crystal; theory; remark; result
LaOBr(001) on tetragonal ZrO2(001); r2SCAN+rVV10; -; "work of separation 0.21 J/m²; shortest distance across 2.98 Å; interface dipole -0.21 eV"
Pmn21 WTe2(001) on F-43m LuNiSb(110); r2SCAN+rVV10; -; "shortest distance across 2.47 Å; interface dipole 0.79 eV"
MgAg(110)/GaP(110) interface; r2SCAN+rVV10 with HSE06 band edges; this method failed a lab check: a barrier's change between two metals on one substrate; "electron barrier 1.20 eV; hole barrier 1.01 eV"
1L-GeSe on an Ag(111) electrode; r2SCAN+rVV10 with HSE06 band edges; this method failed a lab check: a barrier's change between two contacts, against spectra; "electron barrier 0.836 eV; hole barrier 1.035 eV"